Calculated properties

formula & symmetry & case & method & remark & result \\
\hline
gas-phase reaction Sn(tBu)4 → Sn(tBu)3 + tBu & - & - & a collision-limit estimate on PBE0-D3(BJ) & not checked against measurements & log10 of an upper bound on the high-pressure rate constant in s⁻¹ (200 °C) -2.7; log10 of an upper bound on the high-pressure rate constant in s⁻¹ (300 °C) 1.5; log10 of an upper bound on the high-pressure rate constant in s⁻¹ (400 °C) 4.5 \\
amorphous indium gallium oxide with an atomic In:Ga ratio of 1:2 & - & Ga atom (neighbours O at 1.81, 1.81 and 1.83 Å; nearest metal Ga at 2.76 Å; 2.3 Å from the defect) at an O vacancy (charge +1; the missing O was bonded to 4 Ga; nearest metals Ga at 1.9 Å, Ga at 2.3 Å, Ga at 2.3 Å, Ga at 2.4 Å and Ga at 3.2 Å) & r²SCAN & not checked against measurements; a learned potential made the glass; this method's Ga and In couplings were 30 to 70% too small in two measured radicals; the isotropic part lacks core polarization; this form is never the stable one in HSE06 & isotropic ⁶⁹Ga hyperfine coupling 92.0 MHz; principal ⁶⁹Ga hyperfine value (smallest in size) 57.0 MHz; principal ⁶⁹Ga hyperfine value (middle in size) 60.0 MHz; principal ⁶⁹Ga hyperfine value (largest in size) 160 MHz \\
adsorbed HN(CH$_3$)$_2$ on Al/Ir-terminated IrAl(110) & - & - & rev-vdW-DF2 & - & zero-point energy change on adsorption 0.07 eV; net Bader charge on the adsorbate -0.07 e; work function change on adsorption (one adsorbate per 1.02 nm²) -1.10 eV; highest harmonic wavenumber of the adsorbate 3276 cm-1 \\
reaction of the H$_2$PO$_4$⁻ anion with TaO(OH)$_2$–OTaO(OH)$_2$ (model compound for Ta$_2$O$_5$) that cleaves the Ta–O linkage in water & - & 3 further explicit waters, etchant at 1 mol/L, a path on which the metal first binds the new group & r2SCAN-D4/SMD//B3LYP-D4 & this method missed its lab check; the change with temperature is unreliable; rough, as its top isn't a saddle; the metal has fewer neighbors than in many solids, so may react far more easily than its film; the metal may hold too few waters; ωB97M-V's barriers on metals are below measured ones; forms with a further bridge, which can be much lower, were left out & log10 of the Eyring rate per bond in s⁻¹ (80 °C, 1 mol/L of etchant) 5.3; log10 of the Eyring rate per bond in s⁻¹ (160 °C, 1 mol/L of etchant) 6.5 \\
Cl-atom loss on electron ionization of gaseous GeOCl (products: GeO⁺ + Cl + 2 e⁻) & - & - & ωB97M-V//ωB97X-D3(BJ) & not checked against measurements & thermochemical threshold energy at 0 K 12.08 eV \\
HfO2 & Pca21 & F on O's site next to a vacancy of O, in the lowest form on its migration path & r²SCAN & the pair may not be bound; a rival form or path lies close; not checked against measurements & relaxation volume (charge +3, Fermi level at the valence band top) 2.2 Å³; relaxation volume (charge +3, Fermi level at the conduction band bottom) 7.6 Å³ \\
wurtzite AlN with Li on 4.17% of the cation sites and Si on 8.33% of the cation sites & - & stress-free, one quasi-random Al42Si4Li2N48 cell & HSE06 & not checked against measurements & lattice constant a 3.096 Å; lattice constant c 4.949 Å \\
post-reaction complex of the ligand exchange HfF$_4$ + Al(CH$_3$)$_2$Cl → HfClF$_3$ + Al(CH$_3$)$_2$F in the gas phase & - & singlet & ωB97X-D3(BJ) & - & Al-F distance (bond that the reaction forms) 1.83 Å; Al-F Mayer bond order (bond that the reaction forms) 0.55 \\
interstitial H in amorphous In-Ga-Zn oxide (In:Ga:Zn = 5:1:3) & - & 168-atom sample no. 3 & HSE06 (relaxed in HSE06) + transition-state theory with r2SCAN prefactors & a learned potential made the glass; the activation energy is too high, to judge by measurements & activation energy of the defect's diffusivity (charge +1, 100 to 400 °C) 1.21 eV; log10 of the diffusivity's Arrhenius prefactor in cm²/s (charge +1, 100 to 400 °C) -2.0 \\
amorphous oxide with a metal composition of In:Ga:Zn = 4:1:1 & - & O atom (bonded to 3 In and 1 Zn; 3.20 Å from the defect) at interstitial H (charge +1; as a hydroxyl; nearest metals Ga at 2.5 Å, In at 2.5 Å, In at 2.5 Å, Zn at 2.7 Å and In at 3.3 Å) & r²SCAN & such values missed their lab check; a learned potential made the glass & quadrupole coupling C_Q of ¹⁷O -1.31 MHz; field-gradient asymmetry η 0.47 \\
magnesium–calcium neutral-atom pair in isolation & - & lowest electronic state found, spin-unrestricted & scalar-relativistic r2SCAN & spin-contaminated, so the true ground state's may differ & net number of unpaired spins (0.2 Å apart) 0.00; net number of unpaired spins (0.8 Å apart) 0.00; net number of unpaired spins (0.9 Å apart) 0.00; net number of unpaired spins (1 Å apart) 0.00; net number of unpaired spins (2.2 Å apart) 0.00 \\
α-quartz SiO2(0001) with 9.7 geminal silanols per nm² & - & etch step (*O)2SiF2 + CH3F(g) → (*O)SiF3 + *OCH3 (CH3F breaking the Si-O back bond), 1.44 nm² cell & transition-state theory on HSE06-D3(BJ)//r2SCAN+rVV10 with a CCSD(T) cluster correction & r2SCAN+rVV10 missed its lab check on barriers & log10 of the rate of crossing the barrier in s⁻¹ (from the gas at 1 Torr, per free site, 25 °C) -52.1; log10 of the rate of crossing the barrier in s⁻¹ (from the gas at 1 Torr, per free site, 250 °C) -29.2; log10 of the rate of crossing the barrier in s⁻¹ (from the gas at 1 Torr, per free site, 600 °C) -16.8; log10 of the rate constant of crossing the barrier in s⁻¹ (from the adsorbed state, 25 °C) -48.6; log10 of the rate constant of crossing the barrier in s⁻¹ (from the adsorbed state, 250 °C) -23.3; log10 of the rate constant of crossing the barrier in s⁻¹ (from the adsorbed state, 600 °C) -9.7 \\
the reaction HCOOH* → COOH* + H* on Mo(110) precovered with 5.3 Br per nm² & - & 1.12 nm² cell & rev-vdW-DF2 & not checked against measurements; the layer rearranges into a higher form than its reference, and a lower one may exist & reaction energy (each species adsorbed separately) -0.59 eV \\
H-terminated In$_{0.5}$Ga$_{0.5}$P(001)-(2×2) & - & reaction Al(CH3)3(g) + H* → Al(CH3)2* + CH4(g) (exchange with a surface group; the molecule's C atom bonds to the surface group's H atom, and the rest of the molecule stays on the surface) at a surface P atom, one H on each dimer, 1.28 nm² cell & r2SCAN+rVV10 & not checked against measurements; one random arrangement of the alloy & activation barrier (from the adsorbed state) 0.87 eV; transition-state energy (relative to the separated reactants) -0.28 eV; reverse barrier (from the adsorbed products) 0.93 eV \\
oxygen–yttrium neutral-atom pair in isolation & - & lowest electronic state found, relative to the separate atoms & scalar-relativistic LDA & not checked against measurements & interaction energy (1 Å apart) 36.31 eV; interaction energy (1.1 Å apart) 17.96 eV; interaction energy (1.2 Å apart) 6.952 eV; interaction energy (1.3 Å apart) 0.116 eV; interaction energy (1.4 Å apart) -4.174 eV; interaction energy (1.5 Å apart) -6.784 eV \\
reaction Ru(PhEt)(chd)* → Ru(cyclo[CH2CHCHCHCHCH])(PhEt)* + H* on Ru(0001) & - & PhEt: ethylbenzene, chd: 1,3-cyclohexadiene & RPBE//rev-vdW-DF2 & - & energy of the transition state relative to the gas-phase reactant 0.90 eV \\
(001) silicon with HfO$_2$ over a nitrogen-containing SiO$_2$ interlayer & - & Si dangling bond (backed by three Si) (charge 0; spin moment 1 μB; 1.1 Å into the Si from the Si/SiO2 interface at the channel's upper face; nearest its centre are Si at 0.0 Å, Si at 2.3 Å and Si at 2.3 Å) in a stack & PBEsol on HSE06 geometries & atoms' shifts narrowly missed their lab check; one small model of the interface & initial-state Si 2p binding-energy shift caused by the defect (one atom 3.9 Å from the defect's centre, the lower in value of 2 sorts there) -0.06 eV; initial-state Si 2p binding-energy shift caused by the defect (one atom 3.9 Å from the defect's centre, the higher in value of 2 sorts there) 0.01 eV \\
amorphous oxide with a metal composition of In:Ga:Zn = 10:1:1 & - & O atom (neighbours In at 2.08 Å (which has 5 O), In at 2.17 Å (5 O), In at 2.31 Å (6 O), In at 2.42 Å (6 O); 2.47 Å from the defect) at an O vacancy (charge +2; the missing O was bonded to 4 In; nearest metals In at 2.3 Å, In at 2.4 Å, In at 2.4 Å, In at 2.8 Å and In at 3.4 Å), 1 eV broadening, energy scale calibrated to ZnO's measured peak & r2SCAN with a full core hole & such values missed their lab check; a learned potential made the glass & onset of the O K-edge absorption (where the cross-section reaches 0.25 Mb) 530.56 eV; centroid of the O K-edge absorption (over 528 to 548 eV) 538.38 eV; peak energy of the O K-edge absorption (1st of 4 peaks) 533.7 eV; peak energy of the O K-edge absorption (2nd of 4 peaks) 538.5 eV; peak energy of the O K-edge absorption (3rd of 4 peaks) 541.8 eV; peak energy of the O K-edge absorption (4th of 4 peaks) 546.9 eV \\
wurtzite GaN & P63mc & B on Ga's site, charge +1, spin 1/2, about C3v symmetry, nucleus: Ga with 4 N at 1.93 to 1.94 Å, 1.93 Å from the atom with the most spin, mean of 3 alike & r2SCAN on HSE06 geometries & - & quadrupole coupling eQVzz/h of ⁶⁹Ga 12.0 MHz; net spin on the atom (in its Voronoi cell) -0.006 electrons \\
clean RuAl(110) & - & surface Ru atom (bonded to H, 6 Al and 4 Ru, and to C of the adsorbate; 0.1 Å above the adsorbate-free surface's top heavy atom; one of 2 alike) beside reacted GaEt3 (split into C2H5Ga (on Al and Ru) and 2 × C2H5 (on Ru)), coverage 1.00 per nm² & RPBE ΔSCF on r2SCAN+rVV10 geometries & its lab check passed, but had no case like this; other products may be lower & core-level Ru 3d5/2 binding-energy shift (relative to the substrate's own line) 0.07 eV \\
hexagonal close-packed Os & - & - & r2SCAN + Boltzmann transport with electron-phonon scattering & this method missed its lab check on Hall coefficients for a constant mean free path & ordinary weak-field Hall coefficient at 295 K (negative if electron-like) (field along a) 1.25 ×10⁻¹⁰ m³/C; ordinary weak-field Hall coefficient at 295 K (negative if electron-like) (field along c) 0.893 ×10⁻¹⁰ m³/C; ordinary weak-field Hall coefficient at 295 K (negative if electron-like) (averaged over directions) 1.13 ×10⁻¹⁰ m³/C; phonon-limited Hall mobility at 295 K (from the means over directions) 16 cm²/(V s) \\
one Pd atom on free-standing monolayer 1H-WSe2 with a vacancy of one W and all its six Se neighbours & - & - & RPBE on r2SCAN+rVV10 geometries & not checked against measurements; the empty opening is metastable; leaving the opening costs more & barrier to pass through the sheet from its deepest site 0.12 eV \\
the gas-phase ion-pair formation e⁻ + H2CS → CH2⁺ + S⁻ + e⁻ & - & - & CCSD(T)//ωB97X-D3(BJ) & not checked against measurements & thermochemical threshold energy at 0 K 13.86 eV \\
HNEtMe adsorbed on bare Cu(111) & - & coverage 1.14 per nm², intact & vdW-DF2 & - & shortest bond from adsorbate N to surface Cu 2.30 Å \\
amorphous oxide with a metal composition of In:Ga:Zn = 1:3:6 & - & O atom (neighbours Zn at 1.97 Å (which has 4 O), Zn at 2.00 Å (4 O), In at 2.03 Å (5 O); 2.81 Å from the defect) at an O vacancy (charge 0; the missing O was bonded to 1 In, 2 Ga and 1 Zn; nearest metals Ga at 1.6 Å, Ga at 1.7 Å, Zn at 1.8 Å, In at 2.8 Å and Ga at 3.2 Å) & HSE06 ΔSCF on r2SCAN geometries & not checked against measurements; a learned potential made the glass & core-level O 1s binding-energy shift (relative to its element's mean in the defect-free film) -0.70 eV \\
atomic Cl adsorbed on chlorinated α-Al2O3(0001), with 5.1 terminal Cl and 5.1 bridging OH per nm² & - & coverage 0.73 per nm² & r2SCAN+rVV10 & - & deformation energy of the surface 0.27 eV; interaction energy of the deformed adsorbate and surface -1.12 eV; nonlocal dispersion term of the adsorption energy -0.17 eV; zero-point energy change on adsorption 0.02 eV; highest harmonic wavenumber of the adsorbate 171 cm-1 \\
Y-substituted wurtzite Al$_{0.75}$Sc$_{0.25}$N (8.33% cation-site substitution) & - & (0001) film at +2% biaxial strain, one quasi-random Al32Sc12Y4N48 cell, uniform polarization reversal through the layered hexagonal structure & r2SCAN+rVV10 & not checked against measurements & switching barrier 159.5 meV per formula unit; energy of the reversed state relative to the start, with the dopants left in place 13.6 meV per formula unit \\
gas-phase dissociative electron attachment e⁻ + InMe3(PMe3) → InMe3⁻ + PMe3 & - & - & ωB97M-V//ωB97X-D3(BJ) & not checked against measurements & thermochemical threshold energy at 0 K 0.49 eV \\
m-ZrO$_2$(-111) fluorinated to 18.0 F per nm² & - & reaction Zr* + F* + SiCl4(g) → ZrCl* + SiFCl3(g) at a top Zr atom (originally bonded to already come out onto the surface, 6.4 Å from its site, and has 6 F), in a rebuilt form of the surface, 1.33 nm² cell & r2SCAN+rVV10 & not checked against measurements; the surface has many rebuilt forms, and lower ones may exist; the surface is metastable, as it has a lower form & reaction energy of the ligand's uptake -0.32 eV \\
diamond cubic Si & Fd-3m, #227 & nearest-neighbor $\mathrm{B_{Si}}$–$\mathrm{In_{Si}}$ pair, charge -1, spin 1/2, about C3v symmetry, nucleus: Si with 3 Si at 2.32 to 2.35 Å and 1 In at 2.56 Å, 4.19 Å from the atom with the most spin, mean of 3 alike & DD-PBE0 on HSE06 geometries & the isotropic part lacks core polarization & isotropic ²⁹Si hyperfine coupling a -2.24 MHz; axial ²⁹Si hyperfine coupling b (A∥ = a + 2b) -2.82 MHz \\
As occupying Si sites at the coincidence-lattice interface of tetragonal WSi$_2$(110) against Ti-terminated TiN(111) & - & one solute atom per 0.71 nm², matched at 4:9 surface cells, rotated by 0.2°, TiN strained by 1.2% and 0.4% & GGA-PBEsol & the same calculation in r2SCAN missed its lab check; an idealized interface, with no sites tried inside the TiN; the conductor would break within itself first & Rice-Wang change in the work of separation per solute atom (negative if embrittling) (solute on the TiN fracture surface) -1.08 eV \\
the aqueous equilibrium [ScCl(H2O)7]²⁺ ⇌ [ScCl(OH)(H2O)4]⁺ + 2 H2O + H⁺ & - & - & r2SCAN-D4/SMD//B3LYP-D4 with no outer waters and a literature proton hydration energy & the same calculation in ωB97M-V/SMD missed its lab check; the method's mean absolute error on like measurements is 4.0 log units & pKa at 25 °C -2.9 \\